Simulation summary

Ca1 N3 Re1 in C2/c / r²SCAN+SOC / band gap Eg including spin-orbit coupling (r2SCAN) 2.19 eV
Cs2AgGa3F12 in R-3m / r²SCAN+SOC / band gap Eg including spin-orbit coupling (r2SCAN) 3.25 eV